Fe diffusing interstitially in ZrN (Fm-3m) was studied in RPBE on r2SCAN geometries (remark: not checked against measurements), where its migration barrier (in all three dimensions) equals 0.14 eV and its solution energy at the highest saddle (against bulk Fe) equals 6.42 eV.